Calculated properties

Task: estimate the HSE06 result for HfTi2Mo9 (space group Immm).
Answer: calculated Eg 0.00 eV

Task: estimate the LMBJ result for SrCaO₂ (space group #141).
Answer: me* 0.67 m_e